{"formula": "wurtzite-structure ZnO with 4.17% cation-site occupancy by lanthanum and 2.08% charge-compensating metal-site vacancies", "case": "zero stress, one Zn₄₅La₂O₄₈ special quasirandom structure (SQS), single-domain", "xc": "LDA", "remark": "the same calculation in r2SCAN+rVV10 missed its lab check", "piezoelectric constant d33 [pm/V]": 13.3, "piezoelectric constant d31 [pm/V]": -6.1, "piezoelectric constant d15 [pm/V]": -12.1, "piezoelectric constant d33,f of a clamped film (along c) [pm/V]": 7.27}